DFT results

* C2/m β-Ga2O3 with 1.67% Hf substitution on the Ga sublattice (6.3×10²⁰ dopants/cm³), neutral dopant in a periodic supercell, site coordinated by 6 O, undoped r2SCAN lattice parameters, without SOC: DFT-r2SCAN (remark: not checked against measurements) Fermi level above the conduction band edge (undoped host with as many electrons in rigid bands) 0.838 eV, density of states at the Fermi level (undoped host with as many electrons in rigid bands) 1.4e+21 per eV per cm³
* F-43m phase of InAs with Sn-for-In substitution at 6.25% of the In positions (doping level 1.1×10²¹ cm⁻³), periodically repeated neutral impurity, at the pure host's r2SCAN+rVV10 lattice constants, SOC not included: LAK on r²SCAN geometries (remark: not checked against measurements) Fermi level above the conduction band edge (undoped host with as many electrons in rigid bands) 1.318 eV, density of states at the Fermi level (undoped host with as many electrons in rigid bands) 5.4e+21 per eV per cm³
* 4H-SiC (P63mc) with Sb on 6.25% of the Si sites (3.0×10²¹ cm⁻³), periodic array of neutral dopants, site beside 4 C (quasi-cubic), at the undoped r2SCAN lattice, site symmetry 3m, no spin-orbit coupling: HSE06 on r²SCAN geometries (remark: not checked against measurements; another form is close in energy, and other methods may prefer it) Fermi level above the conduction band edge (undoped host with as many electrons in jellium) 0.561 eV
* InGaZnO4 (R3m) with La on 25% of the Zn sites (3.1×10²¹ cm⁻³), crystal with Ga and Zn in separate layers, periodic array of neutral dopants, at the undoped r2SCAN lattice, no spin-orbit coupling: DFT-r2SCAN (remark: not checked against measurements) Fermi level above the conduction band edge 1.855 eV
* InGaZnO4:Hf (R3m) at a doping concentration of 7.7×10²⁰ cm⁻³ (6.25% of Ga replaced), Ga and Zn on separate crystal planes, periodically arranged neutral dopants, cell fixed to the undoped r2SCAN one, spin-orbit interaction omitted: DFT-r2SCAN (remark: not checked against measurements) Fermi level above the conduction band edge (undoped host with as many electrons in jellium) 1.003 eV
* InGaZnO4 (R3m) with Si on 11.1% of the In sites (1.4×10²¹ cm⁻³), crystal with Ga and Zn in separate layers, periodic array of neutral dopants, at the undoped r2SCAN lattice, no spin-orbit coupling: LAK on r²SCAN geometries (remark: not checked against measurements) Fermi level above the conduction band edge (undoped host with as many electrons in jellium) 1.312 eV
* GaN in the P63mc structure containing 6.1×10²⁰ germanium impurities per cubic centimeter on 1.39% of the gallium lattice positions, periodically doped with neutral impurities, r2SCAN cell parameters from before doping, excluding SOC: LAK on r²SCAN geometries (remark: not checked against measurements) Fermi level above the conduction band edge (undoped host with as many electrons in jellium) 0.931 eV
* ZnO (P63mc) with I on 6.25% of the O sites (2.6×10²¹ cm⁻³), periodic array of neutral dopants, at the undoped r2SCAN lattice, no spin-orbit coupling: HSE06 on r²SCAN geometries (remark: not checked against measurements; the Fermi level is uncertain) Fermi level above the conduction band edge 1.683 eV